Formula	Symmetry	System	Theory	Remark	Result
Hf3Zr2N5	I4/mmm	oxygen replacing nitrogen (O_N) (next to 1 Hf and 5 Zr), 1 out of 25	r2SCAN	-	density of states within about 0.4 eV of the Fermi level 0.314 states/eV per atom
Ta2V3W	R-3m	neutral V vacancy, 24-atom cell, from the pure elements	r²SCAN+D3(BJ)-ATM	-	formation energy 3.77 eV
Ca2IrSn8	P4/mmm	-	LAK	-	density of states within about 0.4 eV of the Fermi level 0.354 states/eV per atom
InGaNAs	R3m	(11-20) surface, film 3.7 angstroms in thickness	LDA	-	electron affinity 3.98 eV
Mg6VZnO8	P4/mmm	-	HSE06	-	calculated widest gap near the Fermi level 1.692 eV; calculated gap between filled and empty levels 1.692 eV; largest spin moment on one atom 2.382 μB
Sc6CoAg2	Amm2	neutral missing silver atom (v_Ag), supercell size: 27 atoms, reference: pure elements	r²SCAN+rVV10	-	formation energy 1.28 eV
SrCaZn2Si2	P-3m1	(11-20) surface, film 6.3 angstroms in thickness	BEEF-vdW	-	density of states within about 0.2 eV of the Fermi level 0.489 states/eV per atom
fcc Al	-	-	LDA	doubtful: the k-mesh, or the interpolation on it, may be too coarse	density of states within about 0.4 eV of the Fermi level 0.407 states/eV per atom